First-principles data

Formula  Symmetry  Case  Functional  Remark  Result
ZrS2  -  sheet, +0.75% biaxial strain in its plane  LDA  -  strain energy Es 0.888 meV atom⁻¹; average in-plane stress σ2D (+ tensile, − compressive) 0.707 N/m
NaBrF  I4/mmm  -  PBEsol  without LO-TO splitting  highest phonon wavenumber at q = 0 (without LO–TO splitting) 344 cm⁻¹
BaPtPb  P6̄m2  -  PET-MAD-S 1.6 (machine-learned potential)  -  shear modulus (VRH average) 11.81 GPa; VRH Young's modulus 32.76 GPa; C11 84.46 GPa; C12 74.67 GPa; C13 32.28 GPa; C33 44.78 GPa
ZnSnN₂  R3m  ε_biax = +2.25% in the (112̄0) plane, all other strains zero  PBE  -  average distance from each atom to its closest neighbor 2.088 Å; shortest N nearest-neighbour distance 2.056 Å; maximum first-shell bond length around nitrogen 2.203 Å
Hf2SnSiO8  Cmmm  -  r2SCAN  -  average volume per atom 11.1 Å³/atom
ordered Hf₀.₂₅Ti₀.₇₅O₂  P2/m  ε_biax = -1.5% in the (100) plane, all other strains zero  LDA  -  average distance from each atom to its closest neighbor 1.933 Å; shortest O nearest-neighbour distance 1.923 Å; maximum first-shell bond length around oxygen 2.045 Å
YGaAlN₃  Imm2  -  revTPSS  -  average volume per atom 11.0 Å³/atom
beta-ZrSi  Cmcm  -2.25% equibiaxial strain in (010)  LDA  -  average DOS within approximately ±0.2 eV of the Fermi level 0.258 states/eV per atom; strain energy Es 20.51 meV atom⁻¹; mean biaxial stress (tension positive) -9.122 GPa